vacancy-ordered double perovskite Cs2SnBr6 [Fm-3m]
functional: PBE+D3(BJ)
enthalpy of formation: -1.52 eV/atom

Sn2PbSiGe4 [Pm]
functional: PET-OMat-S (machine-learned potential)
enthalpy of formation: 0.14 eV/atom

V6PN2 [P312]
functional: PET-OMAD-S (machine-learned potential)
enthalpy of formation: -0.81 eV/atom

Cu2BrI [Pmc21]
functional: SevenNet-l3i5 (machine-learned potential)
enthalpy of formation: -0.27 eV/atom

P4As [I4/mmm]
functional: PBE+rVV10L
enthalpy of formation: 0.36 eV/atom

Ga4I7 [R-3m]
functional: SCAN
remark: doubtful: it includes the strain energy of another functional's geometry
enthalpy of formation: -0.51 eV/atom

Ti3Fe6Sn2C [P-3m1]
functional: revPBE
remark: doubtful: it includes the strain energy of another functional's geometry
enthalpy of formation: 0.20 eV/atom

Sn2CdZnO4 [P4/mmm]
functional: DFT (PBEsol)
enthalpy of formation: -0.92 eV/atom

Y4As2S3 [P-6m2]
functional: r2SCAN meta-GGA
enthalpy of formation: -1.91 eV/atom

NaLiBa2Pd2H6 [P-3m1]
functional: PET-OMat-S (machine-learned potential)
enthalpy of formation: -0.45 eV/atom

NbMoS2Se2, 2D sheet
functional: PET-OMat-S (machine-learned potential)
enthalpy of formation: -0.86 eV/atom

PbB2SnO6 [R-3]
functional: DFT (PBE)
remark: doubtful: it includes the strain energy of another functional's geometry
enthalpy of formation: -1.96 eV/atom

CdIn2HfO6 [P-6m2]
functional: DFT-LDA
enthalpy of formation: -2.05 eV/atom

half-Heusler HfPtGe
functional: DFT (PBE)
enthalpy of formation: -0.97 eV/atom

GeSc4Te7 [P-3m1]
functional: vdW-DF
enthalpy of formation: -1.08 eV/atom

Hf5Si4N [R-3m]
functional: r2SCAN meta-GGA
enthalpy of formation: -0.72 eV/atom